Computed values

Task: estimate the r2SCAN result for Ga on Zr's site next to Ta on Zr's site in monoclinic ZrO2 in P21/c (charge 0).
Answer: Bader charge on a single O atom at 1.0 Å from the defect centre -1.27 e, Bader charge on a single O atom at 1.6 Å from the defect centre -1.27 e, Bader charge of one O atom 2.5 Å from the defect center (lower value of the 2 types at that distance) -1.34 e, Bader charge on a single O atom at 2.5 Å from the defect centre, the higher of 2 distinct values there -1.26 e, Bader charge on a single O atom at 2.7 Å from the defect centre -1.35 e and Bader charge on a single O atom at 2.9 Å from the defect centre -1.34 e